Simulation summary

Q: What does HSE06 give for WGe (P213) (-4.5% uniaxial strain along [111]) (remark: without LO-TO splitting)?
A: The highest zone-center phonon is 328 cm⁻¹.

Q: What does PET-OMAD-S (machine-learned potential) give for Zn₂Hg₂SSeTe₂ (Fmm2, No. 42)?
A: The bulk modulus is 51 GPa.

Q: What does PET-OMAD-S (machine-learned potential) give for Sn4S5 (I4/m) (+2.4% biaxial strain in the (110) plane, other dimensions held)?
A: The energy relative to the unstrained cell is 9.592 meV/atom and the mean in-plane stress, positive in tension is 2.581 GPa.

Q: What does HSE06 give for ZrMoGe₂Sb₂ (P4mm, No. 99)?
A: The calculated band gap is 0.00 eV.

Q: What does PBEsol give for ZrB (Cmcm)?
A: The volume is 13.2 Å³ per atom.

Q: What does r2SCAN give for TiNb₂N₃ (Cm, No. 8)?
A: The density is 7.284 g/cm³, the mean distance to the nearest neighbour is 2.183 Å, the lattice constant a is 7.584 Å, the lattice constant b is 2.935 Å, the lattice constant c is 5.801 Å and the β of the conventional cell is 103.2 °.

Q: What does HSE06 give for TiNbMo4 (P-3m1)?
A: The formation energy is -0.08 eV per atom.

Task: estimate the r²SCAN+rVV10 result for Mg2MnHgTe4 (P3m1) (remark: not the ground state).
Answer: electron effective mass 0.15 electron masses

Task: estimate the r²SCAN+D3(BJ)-ATM+SOC result for SnPt₃S₈ (C2/m, No. 12).
Answer: calculated band gap 1.09 eV

Q: What does PBEsol give for WTiN (P2/m, No. 10) (remark: without LO-TO splitting)?
A: The highest zone-center phonon is 636 cm⁻¹.

Task: estimate the PBEsol result for La₂Hf₂O₇ (C2/m, No. 12).
Answer: bulk modulus 106 GPa

Q: What does HSE03 give for NbWGe (P-62m)?
A: The density of states within about 0.2 eV of the Fermi level is 0.280 states/eV per atom.

Q: What does r2SCAN give for Y₃IrZn₂Al₃ (P6̄2m, No. 189)?
A: The formation energy is -0.70 eV per atom.

Task: estimate the HSE06 result for Mg₂Zn₂S₃Se (P3m1, No. 156).
Answer: volume 22.2 Å³ per atom

Q: What does r2SCAN give for SrAlGaS₂Se₂ (Ama2, No. 40)?
A: The mean electronic relative permittivity is 4.857 and the long-wavelength refractive index (mean over directions) is 2.204.

Q: What does PBEsol give for La₄GaPS₂ (P2/m, No. 10) (remark: without LO-TO splitting)?
A: The highest zone-center phonon is 260 cm⁻¹.

Task: estimate the PET-OMAD-S (machine-learned potential) result for Nb4Cu (Fmmm).
Answer: formation energy 0.05 eV per atom

Task: estimate the HSE06 result for CaMg₅As₄ (P3̄m1, No. 164) (remark: doubtful: it includes the strain energy of another functional's geometry).
Answer: formation energy -0.90 eV per atom

Q: What does PBEsol give for LiBaP (P6₃/mmc, No. 194)?
A: The calculated smallest direct gap is 0.903 eV.

Task: estimate the AM05 result for high-pressure clinoenstatite (MgSiO3) (C2/c).
Answer: calculated smallest direct gap 4.814 eV
Measurements on MgSiO3 (enstatite, Pbca) find a band gap of 8.8 eV (300 K, normal-incidence specular reflectance).

Task: estimate the r2SCAN result for MgH₂ (Pnma, No. 62).
Answer: density 1.805 g/cm³, mean distance to the nearest neighbour 1.978 Å, lattice constant a 5.223 Å, lattice constant b 3.108 Å, lattice constant c 5.966 Å and shortest distance from Mg to another atom 1.968 Å
Experiment gives MgH2 (P42/mnm) a density of 1.45 g/cm³.

Q: What does r2SCAN give for Sr₃MgCo₂O₆ (C2, No. 5) (remark: not the ground state)?
A: The magnetic moment is 0.50 μB per atom.

Q: What does RS-DDH give for ordered Mg₀.₅Zn₀.₅S (P3m1, No. 156) (+1% uniaxial strain along [1-100])?
A: The calculated smallest direct gap is 4.093 eV.

Q: What does r²SCAN+D3(BJ) give for C₂BiO₃ (C2/m, No. 12) (-1.6% biaxial strain in the (100) plane)?
A: The volume is 13.5 Å³ per atom.

Q: What does DSH+SOC give for AlPbO₃ (P3̄1m, No. 162)?
A: The calculated smallest direct gap is 1.637 eV.

Q: What does HSE06 give for Si₃GeSn₂ (I4̄m2, No. 119) (+3% biaxial strain in the (001) plane, other dimensions held)?
A: The calculated smallest direct gap is 0.522 eV.

Task: estimate the HISS result for Sr₃VBiO₈ (R3m, No. 160) (remark: without LO-TO splitting).
Answer: highest zone-center phonon 905 cm⁻¹

Q: What does PBEsol give for ScPt₆Zn (P4/mmm, No. 123)?
A: The phonon-limited resistivity at 300 K is 15.9 μΩ cm.

Task: estimate the PBEsol result for HgMg3Te3Se (R3m).
Answer: bulk modulus 38 GPa

Task: estimate the r2SCAN result for ordered Ga₀.₂Al₀.₈N (Immm, No. 71) (at 3 GPa).
Answer: lattice constant a 2.870 Å, lattice constant b 4.060 Å, lattice constant c 14.37 Å, density 4.913 g/cm³, mean distance to the nearest neighbour 2.012 Å and shortest distance from Ga to its first shell of neighbours 2.030 Å

Q: What does SCAN+rVV10 give for HgSiSe (Pmn2₁, No. 31)?
A: The volume is 24.1 Å³ per atom.

Task: estimate the PBEsol result for Au₅Pd (R32, No. 155).
Answer: lowest optical phonon at the zone centre (negative if imaginary) 45.57 cm⁻¹